According to derived from r2SCAN and from Eliashberg theory (on PBEsol's linear response), Mo3Re [R-3m, No. 166] has a Bc(0 K) of 210 mT.